Simulation summary

Within PBE, RuPdNiSi<sub>6</sub> (space group I4mm) is found to have a density of states within about 0.2 eV of the Fermi level of 0.270 states/eV per atom.

The (110) face of fcc Pd (12.5 Å thick) was studied in PBEsol, where its density of states within about 0.2 eV of the Fermi level equals 2.340 states/eV per atom.

Within PBEsol, the (001) face of Ta<sub>3</sub>Ge<sub>4</sub>Si<sub>2</sub> (space group C222) (13.4 Å thick) is found to have a density of states within about 0.2 eV of the Fermi level of 0.659 states/eV per atom.

Within PBEsol, tetragonal MoO<sub>2</sub> is found to have a density of states within about 0.2 eV of the Fermi level of 0.521 states/eV per atom, a spin polarisation near the Fermi level of 32.36 % and a largest spin moment on one atom of 1.033 μB.

Within PBEsol, the (110) face of TiGeSi (space group Fdd2) (6.4 Å thick) is found to have a density of states within about 0.2 eV of the Fermi level of 0.664 states/eV per atom.

The (110) surface of CuSnP2 (space group I-42d) (7.9 Å film) was studied in LDA, where its density of states within about 0.2 eV of the Fermi level equals 0.474 states/eV per atom.

Within PBE, eta2-AlCu is found to have a density of states within about 0.2 eV of the Fermi level of 0.215 states/eV per atom.

An ultrathin sheet of NbWS<sub>4</sub> (space group Pmma) (1-layer) was studied in rev-vdW-DF2, where its density of states within about 0.2 eV of the Fermi level equals 0.486 states/eV per atom.